DFT results

r²SCAN+rVV10 run on Br2GdLaO2 [No. 99] finished: mh* (ab plane) = 2.1 m_e, hole effective mass along the c axis = 1.3 m_e
r2SCAN run on YCo2Ga [Pmma] finished: Ga 4p orbital occupancy per atom = 2.5, gallium 4p band centre (filled states only, Fermi level at zero) = -2.77 eV
r2SCAN run on Fe2MnAl [P4/mmm] finished: mean atomic volume = 13 A^3/atom
r2SCAN run on VCo [Pm-3m] finished: average Bader charge of V = 0.92 e, average Bader charge of Co = -0.92 e
r²SCAN shifted to the HSE06 gap run on Ba2IrO5 [No. 62] finished: long-wavelength refractive index = 2.45, ε_inf = 6.03, n at 589 nm = 2.97, Δn(λ → ∞) = 0.051, optical anisotropy Δn (589 nm) = 0.189, direct absorption onset at α = 1 μm⁻¹ = 2.20 eV
r2SCAN run on Ge2Ir4Si2Zr3 [No. 71] finished: formation enthalpy = -1.0 eV atom⁻¹
r2SCAN run on Mg6RuTe2 [P-62m] finished: average Bader charge of Mg = 1.48 e, average Bader charge of Ru = -5.00 e, average Bader charge of Te = -1.94 e
r2SCAN run on YScRuRh [F-43m] finished: formation enthalpy = -0.7 eV atom⁻¹
r2SCAN run on Zr6PdAs2 [P-62m] finished: free-carrier plasma energy without interband screening = 3.26 eV, unscreened plasma energy (minimum over polarisation directions) = 2.33 eV, lowest plasmon energy = 17.46 eV, solar absorptance of an opaque sample = 42 %, luminous transmittance of a 10 nm thick film = 22 %, hyperbolic window width = 0.00 eV
r²SCAN+U run on RbBaMoF6 [P-31c] finished: mh* (ab plane) = 34 m_e
r2SCAN run on Ce2Fe17H3 [No. 166] finished: formation enthalpy = 0.0 eV atom⁻¹
r2SCAN run on AgCa2P3Zn2 [No. 194] finished: interband transition threshold = 1.44 eV, solar absorptance of an opaque sample = 66 %, luminous transmittance of a 10 nm thick film = 46 %, hyperbolic window width = 0.00 eV, mean interband ε″ (800–2500 nm) = 0.31
r2SCAN run on NiSc3Zn8 [No. 160] finished: Re(ε) at 633 nm = -8.0, imaginary permittivity ε″ at 633 nm = 20
r²SCAN+rVV10 run on AgBr5CaTl2 [No. 36] finished: Tl 6s orbital occupancy per atom = 2.0, barycentre of the filled part of the Tl 6s band referenced to the valence band edge Ev = -3.68 eV, Tl 6p orbital occupancy per atom = 0.8, Ag 4d orbital occupancy per atom = 9.9, barycentre of the filled part of the Ag 4d band referenced to the valence band edge Ev = -2.13 eV, Br 4p orbital occupancy per atom = 5.5
r2SCAN run on CaCoAgGe [P4/nmm] finished: mean atomic volume = 19 A^3/atom
r2SCAN run on AgAlLa4 [No. 123] finished: NN La–Al separation = 3.28 angstrom, NN La–Ag separation = 3.30 angstrom